{"formula": "TiAl3-type Pd3V", "xc": "LDA", "magnetic moment per atom [μB/atom]": 0.00}